Simulation summary

According to MACE-MPA-0 (machine-learned potential), Zr4VCrN6 (C2/m) has a bulk modulus B of 235 GPa.
At the GGA-PBEsol level, ScCu2Zn (P4/mmm) shows a formation energy of -0.18 eV/atom.
At the GGA-PBEsol level, La2HfRh4Si3 (P-4m2) shows a near-Fermi-level density of states (DOS, window half-width ≈ 0.2 eV) of 0.490 states/eV per atom.
At the r²SCAN level, Co3GaC (Pm-3m) (remark: doubtful: the average over energy may be far from the value at the Fermi level itself, and can even change the other way) shows a near-Fermi-level density of states (DOS, window half-width ≈ 0.2 eV) of 0.546 states/eV per atom.
At the GGA-PBEsol level, In2Ni3As (R-3m) shows a theoretical bandgap energy of 0.00 eV.
According to r²SCAN, Ca4TeSF4 (Cmmm) (ε_[010] = +1.2%, uniaxial) has a mean atomic volume of 18.3 Å3/atom.
At the HSE level, ZnGa2Se4 (Fd-3m) (ε_[110] = -3%, uniaxial) shows a mean atomic volume of 21.7 Å3/atom.
According to HSE, Ge4S3Te (C2/m) has a theoretical direct band gap of 0.476 eV.
At the r2SCAN0 level, MgBe2Zn2S5 (R3m) (-3% (10-10) biaxial strain) shows a theoretical direct band gap of 5.131 eV.
At the optB88-vdW level, W2MoSiC4 (P3m1) (P3m1 order with 10% unlike pairs) (remark: doubtful: it includes the strain energy of another functional's geometry) shows a relative energy taking the P3m1 atomic ordering with 20% unlike-species pairs as zero of -34.93 meV/atom.
At the MACE-MPA-0 (machine-learned potential) level, MnSnF6 (P-1) shows a G_VRH of 21.60 GPa, an aggregate Young's modulus Y (VRH) of 51.20 GPa, a VRH Poisson's ratio of 0.185, an aggregate compressional wave velocity V_P of 3.946 km/s, an aggregate shear-wave velocity V_S of 2.453 km/s and a Debye temperature from elastic wave velocities of 315.4 K.
At the PBEsol+SOC level, CaAu3Ni2 (P6/mmm) (keeping the BaAu3Ni2 lattice) shows a near-Fermi-level density of states (DOS, window half-width ≈ 0.2 eV) of 0.725 states/eV per atom, a maximum site-projected spin moment of 0.167 μB and a largest absolute orbital contribution to an atom's magnetic moment of 0.007 μB.